Simulation summary

The (110) surface plane of orthorhombic AuZr2B2 in Cmmm (film 12.2 angstroms in thickness) was studied in MVS, where its electron work function equals 3.35 eV. Within PBEsol, cubic Zn2Pu in Fd-3m is found to have a lattice parameter a of 7.516 Å, a theoretical density of 11.73 g/cc, a mean distance to the closest neighbouring atom of 2.810 Å and a mean Zn–neighbor distance (6 nearest neighbors) of 2.657 Å. When it is measured, a = 7.76 Å (MgCu2 type) and the density is 10.54 g/cm³ (Cu2Mg type, X-ray density). rhombohedral Ir3Ti4 in R-3 was studied in LDA, where its density of states within about 0.4 eV of the Fermi energy equals 1.029 states/eV per atom. Within PBEsol, orthorhombic Sn6Pt2SrBa in Amm2 is found to have a mean atomic volume of 26.1 Å³/atom. A neutral Sr vacancy (V_Sr) in tetragonal ZnSrSb2 in I4/mmm (40-atom cell, chemical potentials of the pure elements) was studied in HSE06 (remark: doubtful: it includes the strain energy of another functional's geometry), where its formation energy equals 3.55 eV. An As-for-Te substitution (As_Te) (site 1 of 4) in a sheet of Sb2STe2 (1 in every 8 substituted) was studied in HLE16, where its computed largest eigenvalue gap in the neighborhood of the Fermi level equals 1.167 eV and its computed occupied-unoccupied gap equals 0.000 eV. Within r2SCAN+D3(BJ), a Ga-for-Cd substitution (Ga_Cd) (next to 3 S and 1 Se) in monoclinic Zn4Cd2S5Se in Pm (1 in every 4 substituted) is found to have a substitutional energy of 1.28 eV. Within PBEsol, trigonal BiIn2NiPd in P3m1 is found to have a lowest ω_opt(Γ) (< 0 if imaginary) of 65.00 cm⁻¹.